We ran r2SCAN meta-GGA on Sr5V6O18 (Pmmm, No. 47) and found that its cell volume per atom is 11 Å^3/atom. We ran r²SCAN+rVV10 on Cu2TiO3(SeO3) (P-1, No. 2) and found that its calculated smallest direct band-gap energy Eg,dir is 0.63 eV.